DFT results

formula & symmetry & case & functional & DOS near E$_F$ (about ±0.4 eV) [states/eV per atom] \\
\hline
PtCuAl$_6$ & P4/mmm & indium replacing aluminum (site 1 of 3), substitution level 1/24 & DFT (PBEsol) & 0.361 \\
Pt$_3$Ni$_4$Ge$_4$ & P3m1 & - & DFT (PBEsol) & 0.492 \\